DFT results

At the r²SCAN+rVV10 level, a ferroelectric Pca2_1 Hf$_{0.5}$Zr$_{0.5}$O$_2$(001) film sandwiched between Mo(110) electrodes under short-circuit conditions (8 cation planes thick, ordered alloy, bcc Mo strained to fit the film, abrupt single-domain model, polarization counted from cubic fluorite, with 1/6 O removed for each outermost cation at its top interface, polarized away from the top interface) (remark: not checked against measurements) shows a zero-field surface-normal polarization of the local structure at mid-thickness (cubic fluorite taken as P = 0) of 53.1 μC cm⁻², an electric displacement field at the center of the film of 52.4 μC cm⁻², an out-of-plane lattice strain in the center of the film relative to bulk under the same in-plane strain of 0.0 % and an average out-of-plane polar off-centering of cations relative to anions in the bulk of 0.29 Å.
At the r²SCAN+rVV10 level, the NiAl(110)/wz-AlN(0001)/NiAl(110) stack in short circuit (8 cation planes thick, CsCl-type NiAl strained to fit the film, abrupt single-domain model) (remark: not checked against measurements; the electrode is strained by up to 6.0%) shows a P$_z$(mid-film structure) − P$_z$(layered hexagonal) at zero field of 136.4 μC cm⁻², an electric displacement field at the center of the film of 137.6 μC cm⁻² and an out-of-plane lattice strain in the center of the film relative to bulk under the same in-plane strain of 0.1 %.
According to r²SCAN+rVV10, the Pt(001)/P4mm-PbTiO$_3$(001)/Pt(001) junction in short circuit (9 cation planes thick, ending in TiO2, fcc Pt strained to fit the film, abrupt single-domain model) (remark: not checked against measurements; the film is so thin that its interfaces distort its middle; a band edge is near the Fermi level in r2SCAN+rVV10, so carriers may spill into the film) has an out-of-plane polarization of the mid-film structure, evaluated at zero field of 73.8 μC cm⁻² and an electric displacement field at the center of the film of 71.6 μC cm⁻².
At the r²SCAN+rVV10 level, a short-circuited SrRuO$_3$/KNbO$_3$/SrRuO$_3$ (001) capacitor with a tetragonal P4mm film and SrO-terminated electrodes (17 cation planes thick, ending in NbO2, cubic perovskite SrRuO3 strained to fit the film, abrupt single-domain model) (remark: not checked against measurements; carriers spilled into the film in r2SCAN+rVV10, so barriers and fields reflect a pinned band edge, not the interface) shows an out-of-plane polarization of the mid-film structure, evaluated at zero field of 26.9 μC cm⁻² and an electric displacement field at the center of the film of 26.0 μC cm⁻².
According to r²SCAN+rVV10, a wurtzite-type Zn$_{0.67}$Mg$_{0.33}$O(0001) capacitor with Nb-terminated NbN(111) electrodes at zero bias (8 cation planes thick, ordered alloy with zigzag chains of the rarer cation, rock-salt NbN strained to fit the film, single domain) (remark: not checked against measurements; an interface reacted; carriers spilled into the film in r2SCAN+rVV10, so barriers and fields reflect a pinned band edge, not the interface) has a P$_z$(mid-film structure) − P$_z$(layered hexagonal) at zero field of 79.9 μC cm⁻² and an electric displacement field at the center of the film of 78.4 μC cm⁻².
At the r²SCAN+rVV10 level, a shorted capacitor of polar (Pca21) Hf0.5Zr0.5O2 (001) between Zr(0001) electrodes (8 cation planes thick, ordered alloy, hcp Zr strained to fit the film, abrupt single-domain model, polarization counted from cubic fluorite) (remark: not checked against measurements; the electrode is strained by up to 6.6%; an electrode reconstructed) shows a zero-field surface-normal polarization of the local structure at mid-thickness (cubic fluorite taken as P = 0) of 60.7 μC cm⁻², an electric displacement field at the center of the film of 61.9 μC cm⁻² and an out-of-plane lattice strain in the center of the film relative to bulk under the same in-plane strain of -0.3 %.
At the r²SCAN+rVV10 level, a wurtzite-type GaN(0001) capacitor with C-terminated TaC(111) electrodes at zero bias (8 cation planes thick, rock-salt TaC strained to fit the film, single domain) (remark: not checked against measurements; an interface reacted) shows a P$_z$(mid-film structure) − P$_z$(layered hexagonal) at zero field of 135.8 μC cm⁻², an electric displacement field at the center of the film of 138.4 μC cm⁻² and an out-of-plane lattice strain in the center of the film relative to bulk under the same in-plane strain of -0.1 %.
According to r²SCAN+rVV10, a wurtzite-type GaN(0001) capacitor with Zr-terminated ZrN(111) electrodes at zero bias (8 cation planes thick, rock-salt ZrN strained to fit the film, abrupt single-domain model) (remark: not checked against measurements; carriers spilled into the film in r2SCAN+rVV10, so barriers and fields reflect a pinned band edge, not the interface) has a P$_z$(mid-film structure) − P$_z$(layered hexagonal) at zero field of 138.2 μC cm⁻² and an electric displacement field at the center of the film of 143.6 μC cm⁻².
According to r²SCAN+rVV10, t-BaTiO$_3$(001) (space group P4mm) between TiN(001) electrodes in short circuit (16 cation planes thick, ending in TiO2 below and BaO above, rock-salt TiN strained to fit the film, abrupt single-domain model, polarized toward the top interface) (remark: not checked against measurements; the electrode is strained by up to 6.1%; carriers spilled into the film in r2SCAN+rVV10, so barriers and fields reflect a pinned band edge, not the interface) has an out-of-plane polarization of the mid-film structure, evaluated at zero field of 29.2 μC cm⁻² and an electric displacement field at the center of the film of 28.9 μC cm⁻².
At the r²SCAN+rVV10 level, a wurtzite Al$_{0.67}$Sc$_{0.33}$N(0001) thin-film capacitor with its top and bottom Pd(111) electrodes shorted together (8 cation planes thick, ordered alloy with zigzag chains of the rarer cation, fcc Pd strained to fit the film, abrupt single-domain model) (remark: not checked against measurements) shows a P$_z$(mid-film structure) − P$_z$(layered hexagonal) at zero field of 104.5 μC cm⁻², an electric displacement field at the center of the film of 103.8 μC cm⁻², an out-of-plane lattice strain in the center of the film relative to bulk under the same in-plane strain of -0.2 % and an average out-of-plane polar off-centering of cations relative to anions in the bulk of 0.50 Å.
At the r²SCAN+rVV10 level, (100)-oriented t-Hf$_{0.5}$Zr$_{0.5}$O$_2$ (P42/nmc) between two tungsten (110) electrodes shorted together (8 cation planes thick, ordered alloy, clamped to the polar phase's lattice, pseudocubic indices, fourfold axis in the plane along the polar phase's long axis, bcc W strained to fit the film, abrupt single-domain model) (remark: not checked against measurements) shows a zero-field surface-normal polarization of the local structure at mid-thickness (cubic fluorite taken as P = 0) of 1.8 μC cm⁻², an electric displacement field at the center of the film of 1.9 μC cm⁻² and an out-of-plane lattice strain in the center of the film relative to bulk under the same in-plane strain of 0.1 %.
According to r²SCAN+rVV10, a wurtzite-type Al$_{0.67}$Sc$_{0.33}$N(0001) capacitor with Ti-terminated TiN(111) electrodes at zero bias (12 cation planes thick, ordered alloy with zigzag chains of the rarer cation, rock-salt TiN strained to fit the film, abrupt single-domain model) (remark: not checked against measurements; the electrode is strained by up to 5.6%) has a P$_z$(mid-film structure) − P$_z$(layered hexagonal) at zero field of 110.5 μC cm⁻², an electric displacement field at the center of the film of 112.5 μC cm⁻² and an out-of-plane lattice strain in the center of the film relative to bulk under the same in-plane strain of 0.5 %.
According to r²SCAN+rVV10, a short-circuited TiN(111)/Hf$_{0.5}$Zr$_{0.5}$O$_2$(001)/TiN(111) capacitor with a polar Pca2_1 film and Ti-terminated electrodes (8 cation planes thick, ordered alloy, rock-salt TiN strained to fit the film, abrupt single-domain model, polarization counted from cubic fluorite, with 1/2 N added for each outermost cation at its top interface, polarized away from the top interface) (remark: not checked against measurements; the film became distorted at an interface) has a zero-field surface-normal polarization of the local structure at mid-thickness (cubic fluorite taken as P = 0) of 46.7 μC cm⁻², an electric displacement field at the center of the film of 45.0 μC cm⁻², an out-of-plane lattice strain in the center of the film relative to bulk under the same in-plane strain of 0.3 % and an average out-of-plane polar off-centering of cations relative to anions in the bulk of 0.29 Å.
According to r²SCAN+rVV10, a short-circuited CoSi$_2$(001)/HfO$_2$(001)/CoSi$_2$(001) capacitor with a ferroelectric Pca2_1 film and Si-terminated electrodes (8 cation planes thick, fluorite-type CoSi2 strained to fit the film, abrupt single-domain model, polarization counted from cubic fluorite) (remark: not checked against measurements; the electrode is strained by up to 5.6%) has a zero-field surface-normal polarization of the local structure at mid-thickness (cubic fluorite taken as P = 0) of 54.8 μC cm⁻², an electric displacement field at the center of the film of 54.6 μC cm⁻² and an out-of-plane lattice strain in the center of the film relative to bulk under the same in-plane strain of 0.0 %.
At the r²SCAN+rVV10 level, a shorted capacitor of polar (Pca21) Hf0.5Zr0.5O2 (001) on Ti-ended TiN(111) and under W(110) (8 cation planes thick, ordered alloy, rock-salt TiN and bcc W strained to fit the film, abrupt single-domain model, polarization counted from cubic fluorite, polarized away from the top interface) (remark: not checked against measurements; the film became distorted at an interface) shows a zero-field surface-normal polarization of the local structure at mid-thickness (cubic fluorite taken as P = 0) of 44.9 μC cm⁻², an electric displacement field at the center of the film of 42.6 μC cm⁻², an out-of-plane lattice strain in the center of the film relative to bulk under the same in-plane strain of 0.3 % and an average out-of-plane polar off-centering of cations relative to anions in the bulk of 0.29 Å.
At the r²SCAN+rVV10 level, a shorted capacitor of polar (Pca21) ZrO2 (111) between Ti(0001) electrodes (6 cation planes thick, hcp Ti strained to fit the film, single domain, polarization counted from cubic fluorite) (remark: not checked against measurements; the electrode is strained by up to 7.4%; an electrode reconstructed; an interface reacted) shows a zero-field surface-normal polarization of the local structure at mid-thickness (cubic fluorite taken as P = 0) of 34.1 μC cm⁻², an electric displacement field at the center of the film of 34.4 μC cm⁻² and an out-of-plane lattice strain in the center of the film relative to bulk under the same in-plane strain of -0.1 %.
According to r²SCAN+rVV10, a shorted capacitor of wurtzite Al0.67Sc0.33N (0001) between Pt(001) electrodes (8 cation planes thick, ordered alloy with zigzag chains of the rarer cation, fcc Pt strained to fit the film, abrupt single-domain model) (remark: not checked against measurements; the electrode is strained by up to 5.8%) has a P$_z$(mid-film structure) − P$_z$(layered hexagonal) at zero field of 105.3 μC cm⁻², an electric displacement field at the center of the film of 105.9 μC cm⁻² and an out-of-plane lattice strain in the center of the film relative to bulk under the same in-plane strain of 0.0 %.
At the r²SCAN+rVV10 level, t-PbTiO$_3$(001) (space group P4mm) between TiN(001) electrodes in short circuit (16 cation planes thick, ending in TiO2 below and PbO above, rock-salt TiN strained to fit the film, abrupt single-domain model, polarized away from the top interface) (remark: not checked against measurements; the electrode is strained by up to 8.1%; carriers spilled into the film in r2SCAN+rVV10, so barriers and fields reflect a pinned band edge, not the interface) shows an out-of-plane polarization of the mid-film structure, evaluated at zero field of 84.4 μC cm⁻².
According to r²SCAN+rVV10, a short-circuited SrRuO$_3$/BaTiO$_3$/SrRuO$_3$ (001) capacitor with a tetragonal P4mm film and RuO$_2$-terminated electrodes (17 cation planes thick, ending in BaO, cubic perovskite SrRuO3 strained to fit the film, abrupt single-domain model, with Sr in place of all the outermost cations at its top interface, polarized toward the top interface) (remark: not checked against measurements) has an out-of-plane polarization of the mid-film structure, evaluated at zero field of 21.6 μC cm⁻², an out-of-plane lattice strain in the center of the film relative to bulk under the same in-plane strain of -1.0 % and an average out-of-plane polar off-centering of cations relative to anions in the bulk of 0.14 Å.
According to r²SCAN+rVV10, a wurtzite-type AlN(0001) capacitor with Si-terminated NiSi$_2$(001) electrodes at zero bias (8 cation planes thick, fluorite-type NiSi2 strained to fit the film, abrupt single-domain model) (remark: not checked against measurements; an electrode reconstructed) has a P$_z$(mid-film structure) − P$_z$(layered hexagonal) at zero field of 137.2 μC cm⁻², an electric displacement field at the center of the film of 139.0 μC cm⁻² and an out-of-plane lattice strain in the center of the film relative to bulk under the same in-plane strain of 0.1 %.
At the r²SCAN+rVV10 level, a shorted capacitor of wurtzite GaN (0001) between Re(0001) electrodes (8 cation planes thick, hcp Re strained to fit the film, abrupt single-domain model) (remark: not checked against measurements) shows a P$_z$(mid-film structure) − P$_z$(layered hexagonal) at zero field of 136.0 μC cm⁻², an electric displacement field at the center of the film of 138.6 μC cm⁻², an out-of-plane lattice strain in the center of the film relative to bulk under the same in-plane strain of 0.0 % and an average out-of-plane polar off-centering of cations relative to anions in the bulk of 0.64 Å.
At the r²SCAN+rVV10 level, a short-circuited RuAl(110)/Hf$_{0.5}$Zr$_{0.5}$O$_2$(001)/RuAl(110) capacitor with a ferroelectric Pca2_1 film (6 cation planes thick, ordered alloy, CsCl-type RuAl strained to fit the film, abrupt single-domain model, polarization counted from cubic fluorite) (remark: not checked against measurements; the film is so thin that its interfaces distort its middle) shows a zero-field surface-normal polarization of the local structure at mid-thickness (cubic fluorite taken as P = 0) of 54.5 μC cm⁻², an electric displacement field at the center of the film of 54.1 μC cm⁻² and an out-of-plane lattice strain in the center of the film relative to bulk under the same in-plane strain of -0.2 %.
According to r²SCAN+rVV10, a Pca2_1 HfO$_2$(111) ferroelectric capacitor with Pt(111) electrodes under short-circuit boundary conditions (6 cation planes thick, fcc Pt strained to fit the film, abrupt single-domain model, polarization counted from cubic fluorite) (remark: not checked against measurements; an electrode reconstructed) has a zero-field surface-normal polarization of the local structure at mid-thickness (cubic fluorite taken as P = 0) of 32.9 μC cm⁻², an electric displacement field at the center of the film of 33.2 μC cm⁻² and an out-of-plane lattice strain in the center of the film relative to bulk under the same in-plane strain of 0.0 %.
According to r²SCAN+rVV10, a short-circuited capacitor of tetragonal P4mm KNbO$_3$(001) with Rh-terminated RhAl(001) electrodes (17 cation planes thick, ending in NbO2, CsCl-type RhAl strained to fit the film, abrupt single-domain model) (remark: not checked against measurements; the electrode is strained by up to 5.6%; carriers spilled into the film in r2SCAN+rVV10, so barriers and fields reflect a pinned band edge, not the interface) has an out-of-plane polarization of the mid-film structure, evaluated at zero field of 30.8 μC cm⁻².
At the r²SCAN+rVV10 level, a ferroelectric Pca2_1 Hf$_{0.5}$Zr$_{0.5}$O$_2$(111) film sandwiched between Ru(0001) electrodes under short-circuit conditions (6 cation planes thick, ordered alloy, hcp Ru strained to fit the film, abrupt single-domain model, polarization counted from cubic fluorite, with La in place of all the outermost cations and 1/2 O removed for each outermost cation at its top interface, polarized away from the top interface) (remark: not checked against measurements) shows a zero-field surface-normal polarization of the local structure at mid-thickness (cubic fluorite taken as P = 0) of 28.4 μC cm⁻², an electric displacement field at the center of the film of 26.9 μC cm⁻², an out-of-plane lattice strain in the center of the film relative to bulk under the same in-plane strain of 0.0 % and an average out-of-plane polar off-centering of cations relative to anions in the bulk of 0.17 Å.
According to r²SCAN+rVV10, a shorted capacitor of tetragonal (P4mm) BaTiO3 (001) between SrO-ended SrMoO3(001) electrodes (17 cation planes thick, ending in TiO2, cubic perovskite SrMoO3 strained to fit the film, abrupt single-domain model) (remark: not checked against measurements; carriers spilled into the film in r2SCAN+rVV10, so barriers and fields reflect a pinned band edge, not the interface) has an out-of-plane polarization of the mid-film structure, evaluated at zero field of 25.4 μC cm⁻² and an electric displacement field at the center of the film of 24.6 μC cm⁻².
According to r²SCAN+rVV10, a short-circuited MoN(0001)/Hf$_{0.5}$Zr$_{0.5}$O$_2$(111)/MoN(0001) capacitor with a polar Pca2_1 film and Mo-terminated electrodes (6 cation planes thick, ordered alloy, NiAs-type MoN strained to fit the film, abrupt single-domain model, polarization counted from cubic fluorite) (remark: not checked against measurements; the electrode is strained by up to 5.4%) has a zero-field surface-normal polarization of the local structure at mid-thickness (cubic fluorite taken as P = 0) of 28.3 μC cm⁻², an electric displacement field at the center of the film of 27.5 μC cm⁻² and an out-of-plane lattice strain in the center of the film relative to bulk under the same in-plane strain of 0.1 %.
At the r²SCAN+rVV10 level, a short-circuited ZrB$_2$(0001)/Hf$_{0.5}$Zr$_{0.5}$O$_2$(001)/ZrB$_2$(0001) capacitor with a polar Pca2_1 film and Zr-terminated electrodes (8 cation planes thick, ordered alloy, AlB2-type ZrB2 strained to fit the film, abrupt single-domain model, polarization counted from cubic fluorite) (remark: not checked against measurements; the film became distorted at an interface) shows a zero-field surface-normal polarization of the local structure at mid-thickness (cubic fluorite taken as P = 0) of 48.8 μC cm⁻², an electric displacement field at the center of the film of 47.7 μC cm⁻², an out-of-plane lattice strain in the center of the film relative to bulk under the same in-plane strain of 0.2 % and an average out-of-plane polar off-centering of cations relative to anions in the bulk of 0.29 Å.
At the r²SCAN+rVV10 level, a shorted capacitor of tetragonal (P4mm) KNbO3 (001) between Pd(001) electrodes (16 cation planes thick, ending in NbO2 below and KO above, fcc Pd strained to fit the film, abrupt single-domain model, polarized toward the top interface, reached by spontaneous reversal from the opposite polarity) (remark: not checked against measurements; carriers spilled into the film in r2SCAN+rVV10, so barriers and fields reflect a pinned band edge, not the interface) shows an out-of-plane polarization of the mid-film structure, evaluated at zero field of 40.8 μC cm⁻² and an electric displacement field at the center of the film of 41.5 μC cm⁻².
At the r²SCAN+rVV10 level, a wurtzite AlN(0001) thin-film capacitor with its top and bottom Mo(110) electrodes shorted together (10 cation planes thick, bcc Mo strained to fit the film, abrupt single-domain model) (remark: not checked against measurements) shows a P$_z$(mid-film structure) − P$_z$(layered hexagonal) at zero field of 136.5 μC cm⁻², an electric displacement field at the center of the film of 137.7 μC cm⁻², an out-of-plane lattice strain in the center of the film relative to bulk under the same in-plane strain of 0.1 % and an average out-of-plane polar off-centering of cations relative to anions in the bulk of 0.59 Å.
At the r²SCAN+rVV10 level, a short-circuited SrRuO$_3$/PbTiO$_3$/SrRuO$_3$ (001) capacitor with a tetragonal P4mm film and RuO$_2$-terminated electrodes (17 cation planes thick, ending in PbO, at -2% biaxial strain, cubic perovskite SrRuO3 strained to fit the film, abrupt single-domain model) (remark: not checked against measurements; carriers spilled into the film in r2SCAN+rVV10, so barriers and fields reflect a pinned band edge, not the interface) shows an out-of-plane polarization of the mid-film structure, evaluated at zero field of 94.5 μC cm⁻².
According to r²SCAN+rVV10, a wurtzite Al$_{0.67}$Sc$_{0.33}$N(0001) thin-film capacitor with its top and bottom Al(111) electrodes shorted together (8 cation planes thick, ordered alloy with zigzag chains of the rarer cation, fcc Al strained to fit the film, abrupt single-domain model, with 1/3 N added for each outermost cation at its top interface, polarized toward the top interface) (remark: not checked against measurements; an electrode reconstructed) has a P$_z$(mid-film structure) − P$_z$(layered hexagonal) at zero field of 106.4 μC cm⁻², an electric displacement field at the center of the film of 106.4 μC cm⁻² and an out-of-plane lattice strain in the center of the film relative to bulk under the same in-plane strain of 0.1 %.